r2SCAN+rVV10 run on SiO2 on a Si(110) substrate, Si dangling bond (backed by three Si, a centre of the Pb family) near the interface, 0.9 Å into the Si from interface 1, total charge 0, reaction: Si• + H2S → Si-SH + H (remark: one path at one site in one model; the bonds that change differ from those named; the released atom ends up bonded, not free; the products have a lower arrangement; not checked against measurements) finished: reverse barrier = 0.55 eV
HISS run on normal Hf–O bond near the HfO2/Ge interface on the (001) face, 1.8 Å into the amorphous HfO2 from interface 1, the upper (001) face of Ge against HfO2, total charge 0, reaction: among the atoms of Hf-O + H2O, a step that breaks Ge-Ge, O-Hf, O-Hf, Hf-O and O-H and forms Ge-O, Hf-O, Hf-O and O-H (remark: one path at one site in one model; a more direct path may be much lower; an end point may not be fully relaxed; not checked against measurements) finished: reverse barrier = 2.41 eV
HSE06 hybrid DFT run on an N vacancy near the interface of Si3N4 on the polar faces of Al0.25Ga0.75N, 5.9 Å into the Al0.25Ga0.75N from interface 2, the N face, (000-1), of Al0.25Ga0.75N against Si3N4, total charge +1, reaction: the N vacancy + H2 → 2 H on its cations (remark: one path at one site in one model; not checked against measurements) finished: reverse barrier = 2.17 eV
rev-vdW-DF2//r2SCAN+rVV10 run on Si(111) terminated with one H per outermost Si atom, etch step (*Si)SiBr3 + Br(g) → *Si• + SiBr4(g) (Br• breaking the last Si-Si back bond; once the site has reacted with 2 HBr), 1.15 nm² cell (remark: r2SCAN+rVV10 missed its lab check on barriers; its electronic state is in doubt; semilocal DFT tends to lower or remove radicals' barriers; the path was followed in a higher electronic state) finished: reverse activation energy from the adsorbed products = 2.41 eV
RPBE//r2SCAN+rVV10 run on hydroxylated MgO(111) with 13.1 bridging OH per nm², etch step *Mg + *OH + HCl(g) + H2O(g) → *Mg-Cl + H2O(g) + H2O(g) (HCl turning OH into H2O, with H2O as the proton's relay), 0.91 nm² cell (remark: not checked against measurements; a higher saddle may lie on the way; a lower path may exist; the saddle covers only a later part of the step; the saddle covers only part of the step; the saddle may be that of another motion) finished: reverse barrier from an intermediate = -0.08 eV
rev-vdW-DF2//r2SCAN+rVV10 run on (0001) surface of β-Si3N4 terminated by F (6.0 nm⁻²) and NH (6.0 nm⁻²), etch step (*N)2SiF2 + HF(g) + HF(g) → (*N)SiF3 + *NH + HF(g) (HF breaking the Si-N back bond, with a second HF as the proton's relay; once the site has reacted with 1 HF; the site also has a dative bond to *NH2), 1.50 nm² cell (remark: r2SCAN+rVV10 missed its lab check on barriers; a higher saddle may lie on the way; a lower path may exist; other bonds change too) finished: reverse activation energy relative to the adsorbed products = 2.30 eV
rev-vdW-DF2//r2SCAN+rVV10 run on Ru(10-10) with 6.5 Cl per nm² on its terrace, etch step *RuO2Cl + *Cl → RuO2Cl2(g) (the Ru is an adatom, and takes Cl from the terrace), 0.92 nm² cell (remark: not checked against measurements; a higher saddle may lie on the way; its electronic state is in doubt; r2SCAN+rVV10's magnetism here may be an artefact; the product is barely a minimum; the saddle may be that of another motion) finished: reverse activation energy from the adsorbed products = 0.00 eV
r2SCAN meta-GGA run on vacant N site near the boundary between HfO2 and GaN(0001), 1.5 Å into the GaN from interface 1, the Ga face, (0001), of GaN against HfO2, total charge +1, reaction: the N vacancy + H2 → 2 H on its cations (remark: one path at one site in one model; a doubtful saddle; may include a change elsewhere in the stack; no saddle lies above both ends; more than one step, with one saddle converged; the path dips below its end; not checked against measurements) finished: reverse barrier = 2.01 eV
HISS run on Si dangling bond back-bonded to three O atoms near the interface of SiO2 on Si0.5Ge0.5(001) strained to Si, 3.6 Å into the amorphous SiO2 from interface 2, total charge 0, reaction: Si-H + H2O → Si-OH + H2 (remark: one path at one site in one model; an end point may not be fully relaxed; the products have a lower arrangement; not checked against measurements) finished: reverse barrier = 2.11 eV, energy of reaction (final minus initial state) = -0.42 eV
rev-vdW-DF2//r2SCAN+rVV10 run on clean anatase TiO2 (001) slab, etch step *TiCl3 + HCl(g) → *TiCl3-Cl + H (on 1 Cl) (HCl splitting its H-Cl bond; once the site has reacted with 3 HCl), 1.28 nm² cell (remark: not checked against measurements; a barrierless path may exist; a higher saddle may lie on the way; other bonds change too; the product isn't quite the equation's; the saddle covers only a later part of the step; the saddle covers only part of the step; the surface is metastable, as it has a lower form) finished: reverse barrier = 0.32 eV
rev-vdW-DF2//r2SCAN+rVV10 run on GaN (10-10) surface, otherwise clean, reaction Ga(CH3)3(g) + NH2* → NH(Ga(CH3)2)* + CH4(g) (exchange with a surface group; the two bonds swap partners) at a surface Ga atom, a neighbouring N bears H, 1.32 nm² cell (remark: not checked against measurements; a higher saddle may lie on the way; the saddle covers only a later part of the step; the saddle covers only part of the step) finished: reverse activation energy from the adsorbed products = 0.33 eV
ωB97M-V//r2SCAN+rVV10 run on Al0.5Ga0.5N (10-10) surface, otherwise clean, reaction NH3(g) + CH3* → NH2* + CH4(g) (exchange with a surface group; the molecule's H atom bonds to the surface group's C atom, and the rest of the molecule stays on the surface) at a surface Ga atom, a neighbouring N bears H, 1.27 nm² cell (remark: not checked against measurements; a higher saddle may lie on the way; one random arrangement of the alloy; the barrier may be largely the molecule's release from another site; the saddle covers only a later part of the step; the saddle covers only part of the step) finished: reverse activation energy from the adsorbed products = 0.76 eV
RPBE//r2SCAN+rVV10 run on AlN(10-10), with one NH2 on each top Al and one H on each top N, etch step *Al + *NH2 + HCl(g) + H2O(g) → *Al-Cl + H2O(g) + NH3(g) (HCl turning NH2 into NH3, with H2O as the proton's relay), 0.93 nm² cell (remark: not checked against measurements; a higher saddle may lie on the way; the saddle covers only a later part of the step; the saddle covers only part of the step) finished: reverse activation energy relative to the adsorbed products = 1.00 eV
r2SCAN+rVV10 run on F-covered Si0.5Ge0.5(100) surface (2×1, 1 F on each dimer atom), etch step (*Si)SiF3 + *Ge-F → *Si-*Ge + SiF4(g), where the two that stay were already bonded before the step (SiF4 leaving, with a neighbour's F; once the site has reacted with 2 F2), at the Si that starts bonded to F at 1.56, F at 1.58, F at 1.60 and Si at 2.33 Å, whose 2.33 Å bond breaks, 1.22 nm² cell (remark: this method missed its lab check on barriers; may include the relief of strain in an etched pit; one random arrangement of the alloy) finished: reverse activation energy relative to the adsorbed products = 0.89 eV
rev-vdW-DF2//r2SCAN+rVV10 run on Al2O3(1-102) (α phase, clean surface), etch step PF3(g) → F (on 1 Al) + PF2 (on 2 Al and 1 O) (PF3 breaking its P-F bond), 1.22 nm² cell (remark: not checked against measurements; the path starts from an adduct; the saddle covers only a later part of the step; the saddle covers only part of the step) finished: reverse barrier = 0.15 eV